SevenNet-0 (machine-learned potential) run on Mo2Nb [#164] finished: elastic constant C44 = 38.69 GPa, highest zone-centre vibration of the computed cell = 154.8 cm⁻¹, Poisson's ratio (Hill average) = 0.413, longitudinal speed of sound in a polycrystal = 5.579 km/s, transverse speed of sound in a polycrystal = 2.151 km/s, elastic Debye temperature = 284.3 K
PET-OMat-S (machine-learned potential) run on MoRh2W [#123] finished: elastic constant C44 = 176.7 GPa, Poisson's ratio (Hill average) = 0.278, longitudinal speed of sound in a polycrystal = 5.809 km/s, transverse speed of sound in a polycrystal = 3.222 km/s, elastic Debye temperature = 434.8 K
MACE-MPA-0 (machine-learned potential) run on Al3CuScTi [#156], 1 + 1 superlattice finished: elastic constant C44 = 65.86 GPa, highest zone-centre vibration of the computed cell = 405.6 cm⁻¹, Poisson's ratio (Hill average) = 0.203, longitudinal speed of sound in a polycrystal = 6.577 km/s, transverse speed of sound in a polycrystal = 4.015 km/s, elastic Debye temperature = 520.4 K
PET-MAD-S 1.6 (machine-learned potential) run on BaGa3Si [I4mm] finished: elastic constant C44 = 42.83 GPa, Poisson's ratio (Hill average) = 0.281
PET-OMAD-S (machine-learned potential) run on AlB2 [#191] finished: elastic constant C44 = 26.81 GPa, Poisson's ratio (Hill average) = 0.262
PET-MAD-S 1.6 (machine-learned potential) run on AgCu2Br4 [P-42m] finished: elastic constant C44 = 5.07 GPa, highest zone-centre vibration of the computed cell = 189.9 cm⁻¹, Poisson's ratio (Hill average) = 0.396, longitudinal speed of sound in a polycrystal = 2.368 km/s, transverse speed of sound in a polycrystal = 0.984 km/s, elastic Debye temperature = 110.3 K
PET-OMat-S (machine-learned potential) run on CaP2Rb2Sr [#115] finished: elastic constant C44 = 4.81 GPa, highest zone-centre vibration of the computed cell = 220.5 cm⁻¹, Poisson's ratio (Hill average) = 0.308, longitudinal speed of sound in a polycrystal = 3.453 km/s, transverse speed of sound in a polycrystal = 1.820 km/s, elastic Debye temperature = 184.1 K
PET-OMAD-S (machine-learned potential) run on H8Lu2Sr [#123] finished: elastic constant C44 = 32.65 GPa, highest zone-centre vibration of the computed cell = 1303 cm⁻¹, Poisson's ratio (Hill average) = 0.211, longitudinal speed of sound in a polycrystal = 4.168 km/s, transverse speed of sound in a polycrystal = 2.521 km/s, elastic Debye temperature = 352.5 K
rigid-ion Morse (force field) run on O4SiSn [#119] finished: elastic constant C44 = 10.36 GPa, highest zone-centre vibration of the computed cell = 874.0 cm⁻¹, Poisson's ratio (Hill average) = 0.412, longitudinal speed of sound in a polycrystal = 7.000 km/s, transverse speed of sound in a polycrystal = 2.709 km/s, elastic Debye temperature = 410.1 K
SevenNet-l3i5 (machine-learned potential) run on CuMoTi [#129] finished: elastic constant C44 = 45.37 GPa, Poisson's ratio (Hill average) = 0.368, longitudinal speed of sound in a polycrystal = 5.087 km/s, transverse speed of sound in a polycrystal = 2.325 km/s, elastic Debye temperature = 317.2 K
PBEsol run on BiInSe2 [#166] finished: elastic constant C44 = 39.02 GPa, Poisson's ratio (Hill average) = 0.277, longitudinal speed of sound in a polycrystal = 3.170 km/s, transverse speed of sound in a polycrystal = 1.761 km/s, elastic Debye temperature = 193.9 K
EAM (force field) run on CoFeNi2 [#123] finished: elastic constant C44 = 109.9 GPa, highest zone-centre vibration of the computed cell = 311.1 cm⁻¹, Poisson's ratio (Hill average) = 0.325